formula & symmetry & functional & bulk modulus B [GPa] & observed \\
\hline
orthorhombic K$_{2}$S$_{3}$ & Cmc2$_{1}$, #36 & r²SCAN+rVV10 & 22 & - \\
Na2HfTe3 & C2/m & DFT-r2SCAN & 29 & - \\
monoclinic Na$_{3}$SbO$_{4}$ & P2/c, #13 & r²SCAN+rVV10 & 82 & - \\
orthorhombic Y$_{3}$Ge$_{3}$Si$_{2}$ & Fdd2, #43 & DFT-r2SCAN & 85 & - \\
orthorhombic TiRhAs & Pnma, #62 & DFT-PBEsol & 200 & - \\
orthorhombic Ag$_{2}$SnTe$_{2}$Se & Cmc2$_{1}$, #36 & DFT-r2SCAN & 42 & - \\
rhombohedral Sc(OH)$_{3}$ & R$\bar{3}$, #148 & DFT-r2SCAN & 77 & - \\
orthorhombic MgHf$_{2}$O$_{5}$ & Cmcm, #63 & DFT-r2SCAN & 161 & - \\
TiWCu & P4/nmm & DFT-PBEsol & 198 & - \\
hexagonal ScHfN & P$\bar{6}$m2, #187 & DFT-r2SCAN & 136 & - \\
orthorhombic Y$_{3}$Au$_{4}$Zn$_{2}$ & Imm2, #44 & DFT-r2SCAN & 87 & - \\
trigonal BaCu$_{2}$GeS$_{4}$ & P3$_{1}$21, #152 & DFT-r2SCAN & 63 & - \\
rhombohedral Tb$_{2}$SeS & R3m, #160 & DFT-r2SCAN & 92 & - \\
SnV3O9 & Cc & r²SCAN+U & 40 & - \\
beta-V$_{2}$O$_{5}$ & P2$_{1}$/m, #11 & r²SCAN+D4 & 59 & V2O5 (Pmmn): bulk modulus 50 GPa \\
Ba3Ag3In & Cmcm & DFT-r2SCAN & 30 & - \\
ZnIn & P63/mmc & DFT-r2SCAN & 55 & - \\
orthorhombic WRh & Pmma, #51 & DFT-r2SCAN & 313 & - \\
tetragonal ScZr$_{2}$Bi & I$\bar{4}$, #82 & DFT-r2SCAN & 82 & - \\
In2F3 & P21/c & r²SCAN+rVV10 & 13 & - \\
hexagonal DyCd$_{2}$ & P6/mmm, #191 & DFT-r2SCAN & 62 & - \\
Cu2MnIn & Fm-3m & DFT-r2SCAN & 111 & - \\
monoclinic Sr$_{2}$Ir$_{3}$Ga$_{9}$ & C2/c, #15 & DFT-r2SCAN & 112 & - \\
hexagonal NaSrAs & P$\bar{6}$2m, #189 & DFT-r2SCAN & 37 & - \\